First-principles data

AlS (space group P63/mmc), orbitals: Al S by r2SCAN+D3 → Al p contribution to the monolayer conduction band minimum 48 %, S s-orbital character of the CBM in the freestanding monolayer 10 %, S p contribution to the monolayer conduction band minimum 23 %